1. gaseous MoCpH(CO)2, name: dicarbonyl(cyclopentadienyl)hydridomolybdenum: ωB97X-D3(BJ) (remark: a ground state's spin is unsure) Hirshfeld charge of the molybdenum atom 0.36 e, Hirshfeld (stockholder) charge of coordinated cyclopentadienyl -0.04 e, Hirshfeld charge of the monatomic H ligand on the Mo center -0.07 e, charge per CO ligand (Hirshfeld) -0.13 e
2. a-InGaZnO₄, O atom (bonded to 1 In, 1 Ga and 2 Zn; 2.67 Å from the defect) at an O vacancy (charge +2; the missing O was bonded to 2 In and 2 Ga; nearest metals Ga at 2.2 Å, In at 2.3 Å, Ga at 2.3 Å, In at 2.7 Å and Zn at 3.0 Å): HSE06 on r²SCAN geometries (remark: such values missed their lab check; a learned potential made the glass; includes a lasting rearrangement of the glass; the sign means little, as η is near 1) ¹⁷O QCC (C_Q) -2.75 MHz
3. amorphous SiO₂ with 4.1 OH/nm², reaction Ru(acac)2(CO)2 → Ru(acac)2(CO)* + CO (Ru(acac)2(CO)2 = bis(acetylacetonato)dicarbonylruthenium) at a full inhibitor layer of (dimethylamino)trimethylsilane (bound by SiMe3(NMe2) + H* → SiC3H9* + C2H7N; 2.8 per nm²), less one molecule per cell,, 1.45 nm² cell, gas at 10 Pa: transition-state theory on ωB97M-V//r²SCAN+rVV10 (remark: not checked against measurements; an unconfirmed saddle; crowded by its periodic images; one patch of a glass that a learned potential made; the slab has a lower form; with estimated vibrations) log10(r_net / s⁻¹) per site at 150 °C, competing reactions neglected -14.0, log10(r_net / s⁻¹) per site at 250 °C, competing reactions neglected -12.0, log10(r_net / s⁻¹) per site at 350 °C, competing reactions neglected -10.7
4. pristine Ru(0001), ordered monolayer of the alkyne C20H38 (R-C≡CH → RCC* + ½ H2, R = octadecyl): optB88-vdW on rev-vdW-DF2 geometries (remark: this kind of calculation missed its lab check) surface density that minimises the energy per adsorbed molecule (3.97, 4.54 and 5.29 compared) 3.97 molecules/nm²
5. In-Ga-Zn oxide (amorphous, 2:3:1 metal atomic ratio), In atom (neighbours O at 2.07, 2.09, 2.10, 2.14 and 2.39 Å; nearest metal Ga at 3.28 Å; 5.76 Å from the defect) at an O vacancy (charge +1; the missing O was bonded to 2 Ga and 1 Zn; nearest metals Ga at 1.8 Å, Zn at 2.1 Å, Ga at 2.2 Å, Zn at 2.8 Å and Ga at 3.2 Å): r2SCAN (remark: a learned potential made the glass; it may ionize in a larger cell; this form is never the stable one in HSE06) site-projected s spin magnetisation (PAW sphere) 0.003 electrons, l = 1 projected spin population in the atom's PAW augmentation sphere 0.000 electrons, d-orbital spin population in the atom's PAW sphere 0.000 electrons
6. formation of Ta(CH₃OH)(CH₃O)₂N* from Ta(CH₃O)₃(NH)* on the N-terminated (10-11) facet of ε-phase TaN: harmonic transition-state theory on rev-vdW-DF2 (remark: this method missed its lab check on barriers) log₁₀ of the forward rate constant kf (s⁻¹) at 200 °C 1.7, log₁₀ of the forward rate constant kf (s⁻¹) at 300 °C 3.8, log₁₀ of the forward rate constant kf (s⁻¹) at 400 °C 5.3, base-10 logarithm of the reverse reaction rate constant in s⁻¹ at 300 °C 10.0
7. a shorted capacitor of tetragonal (P4mm) BaTiO3 (001) between Rh-ended RhAl(001) electrodes, 17 cation planes thick, ending in TiO2, CsCl-type RhAl strained to fit the film, abrupt single-domain model: r²SCAN+rVV10 (remark: not checked against measurements; the electrode is strained by up to 5.7%) out-of-plane lattice strain in the center of the film relative to bulk under the same in-plane strain -0.6 %
8. amorphous Ta₂O₅ with 4.7 OH/nm², reaction MoCl5 → MoCl4* + Cl* at a full inhibitor layer of butylphosphonic acid (bound by BuPO3H2 + OH* → PC4H10O3* + H2O; 4.7 per nm²), 1.27 nm² cell, gas at 10 Pa: transition-state theory on optB88-vdW//r²SCAN+rVV10 (remark: not checked against measurements; from a constrained structure, not a true saddle; one patch of a glass that a learned potential made; the slab has a lower form; with estimated vibrations) lg(k/s⁻¹) for the reaction starting from the adsorbed state, 400 °C -29.2